Q: What does RPBE give for B_i in Fe (elemental iron) (space group Im-3m, #229) (ferromagnetic state, most favorable site, B–Fe coordination number 6)?
A: The Bader charge of B is -0.50 e, the Bader volume of B is 7.5 Å³, the magnetic moment of B is 0.16 μB and the change in total magnetic moment from the perfect crystal is -0.7 μB.